DFT results

[DFT (PBEsol)] MoReSe4, sheet, +1% uniaxial strain along a shortest lattice vector: calculated electronic band gap = 0.00 eV
[optB88-vdW] CdHg2S4Zn (space group Ama2, #40): calculated electronic band gap = 0.36 eV
[r²SCAN+D3(BJ)] HfS2Se2Ti (space group P-3m1, #164), +0.5% (0001) biaxial strain: calculated electronic band gap = 0.00 eV
[HSE06 hybrid DFT] MgHg2ZnSe4 (space group R3m): calculated electronic band gap = 0.98 eV
[PBE0] CaPb2Se3 (space group I4/mmm, #139): calculated electronic band gap = 2.01 eV
[r2SCAN meta-GGA] Sc4C2SbAs (space group P-6m2), +0.5% biaxial strain in the (11-20) plane: calculated electronic band gap = 0.00 eV
[HSEsol] Ba3Cl2O5Tb2 (space group I4/mmm, #139), -1.2% (110) biaxial strain (remark: doubtful: the k-points may have missed a band edge, or a crossing of bands): calculated electronic band gap = 3.30 eV
[HSE06+D3(BJ)] VNi2Te6 (space group C2/m), at 6 GPa: calculated electronic band gap = 0.00 eV